Formula, Symmetry, Functional, Result, experiment
Ce2BeSi3, #187, PBE, mass density 5.39 g/cc; ΔE vs. competing phases -17 meV atom⁻¹; atomisation energy per atom 4.97 eV per atom; total DOS at the Fermi energy 1.38 per eV per atom, -
LiAgB2, #156, r2SCAN, mass density 4.83 g/cc; total DOS at the Fermi energy 0.27 per eV per atom, -
Hg2NbS2, Cmc21, r²SCAN+rVV10, mass density 8.39 g/cc; ΔE vs. competing phases -12 meV atom⁻¹; atomisation energy per atom 3.65 eV per atom; total DOS at the Fermi energy 0.39 per eV per atom, -
Cs3Ge3BrCl8, #8, r²SCAN+rVV10, mass density 3.47 g/cc; ΔE vs. competing phases 1 meV atom⁻¹; atomisation energy per atom 3.32 eV per atom, -
Ti2H5, R-3m, r2SCAN, mass density 3.84 g/cc; atomisation energy per atom 3.37 eV per atom; total DOS at the Fermi energy 0.376 per eV per atom, -
Cs3Nb2Br9, #194, r²SCAN+rVV10, mass density 4.67 g/cc; ΔE vs. competing phases -21 meV atom⁻¹; atomisation energy per atom 3.65 eV per atom, -
LuNbB4, #191, r2SCAN, mass density 8.63 g/cc; ΔE vs. competing phases -35 meV atom⁻¹; atomisation energy per atom 6.79 eV per atom; total DOS at the Fermi energy 0.16 per eV per atom, -
Ge2Te3I4, P-3m1, r²SCAN+D4, mass density 5.33 g/cc; ΔE vs. competing phases 34 meV atom⁻¹, -
CdSb2Se4, #166, r²SCAN+rVV10, mass density 6.13 g/cc; ΔE vs. competing phases 21 meV atom⁻¹; atomisation energy per atom 2.93 eV per atom, -
La2MgO4, Cmce, r²SCAN+rVV10, mass density 6.39 g/cc; ΔE vs. competing phases 27 meV atom⁻¹; atomisation energy per atom 6.60 eV per atom, -
Li2PdS2, #71, r²SCAN+rVV10, mass density 3.39 g/cc; ΔE vs. competing phases 115 meV atom⁻¹; atomisation energy per atom 3.75 eV per atom, -
Ca3P2 (calcium phosphide), #62, r²SCAN+rVV10, mass density 2.43 g/cc; ΔE vs. competing phases -27 meV atom⁻¹; atomisation energy per atom 4.09 eV per atom, Ca3P2 (tetragonal): density 2.51 g/cm³ (288 K)